First-principles data

Silicon atoms randomly occupying cobalt lattice sites in CoSi in P213 (defect-to-lattice-site ratio 3.1:100, corresponding to 6% of the cobalt positions) was studied in PBEsol, where its d_min(Co–Co) equals 2.59 angstrom, its minimum Co–Si nearest-neighbor distance equals 2.21 angstrom and its d_min(Si–Si) equals 2.36 angstrom.